Computed values

- Mo2SSeTe2 (P3m1, No. 156): rev-vdW-DF2 calculated band gap 0.17 eV
- Ca2Ir3Si (R-3m): DFT-HSE06 density of states within about 0.2 eV of the Fermi level 0.398 states/eV per atom
- AlLa2O6Sc (C2/m, No. 12): DFT-r2SCAN formation energy -3.71 eV/atom
- C18H12N2O2 (C2): r2SCAN+D3(BJ) shortest distance from C to its first shell of neighbours 1.079 Å, longest distance from C to its first shell of neighbours 1.458 Å
- Ir5P5Ta4 (I-4, No. 82), at 4 GPa: DFT-PBEsol hole mass (harmonic mean over directions) 2.165 m_e
- Cl5Na2Tl (I4mm, No. 107): DFT-HSE06 (remark: doubtful: two programs disagree under PBEsol) lattice constant c 12.03 Å, mean distance from the Na site to its 10 nearest neighbours 3.834 Å
- Co2GePd2Si (P4mm, No. 99): TM volume 13.6 Å³/atom
- Hf2S8TaV (P3m1, No. 156): rVV10 (remark: without LO-TO splitting) highest zone-center phonon frequency 341 cm-1